Simulation summary

1. Ti5Si3 (space group P63/mcm), Mg migration by the interstitial mechanism: r2SCAN meta-GGA (remark: not checked against measurements) energy barrier for migration parallel to [001] 0.97 eV, upper limit on the migration energy for diffusion in all three dimensions 3.57 eV, formation energy of the highest transition state for Mg migration, referenced to bulk Mg 3.82 eV
2. RuSi (space group Pm-3m), Sb migration by the vacancy mechanism, on Si's site, paired with a vacancy of Si: optB86b-vdW on r2SCAN geometries (remark: not checked against measurements; activation energies built on it missed their lab check) migration energy for three-dimensional diffusion 2.57 eV, energy of the highest solute–vacancy exchange transition state above the lowest-energy solute–vacancy pair 2.57 eV